First-principles data

Task: estimate the BEEF-vdW result for Pd$_8$NbHf$_3$ (space group C2/m, #12) (lattice fixed to that of NbV$_3$Pd$_8$).
Answer: density of states within about 0.4 eV of the Fermi energy 0.575 states/eV per atom

Task: estimate the optB88-vdW+U result for MgZn4S3Se2 (space group R3m).
Answer: average volume per atom 21.6 Å³ per atom